DFT results

monoclinic ordered Al$_{2}$Se$_{1.5}$S$_{1.5}$ (Cm); HSE06+D3(BJ); B$_{0}$ 50 GPa